DFT results

We ran PBEsol ΔSCF on r2SCAN+rVV10 geometries on an N atom (in a molecule with no bond to the surface; bonded to 3 C; accepting an H bond from O) of intact adsorbed NEt3 on a-SiO2 functionalized with OH at 4.1 groups/nm² (surface coverage 0.69 nm⁻²) (remark: not checked against measurements; one small patch, and a learned potential made the glass; the surface is metastable, as it has a lower form; at best metastable, as a reacted form is lower) and found that its core-level N 1s binding-energy shift (relative to N bonded to 3 C in gaseous NEt3) is 0.62 eV.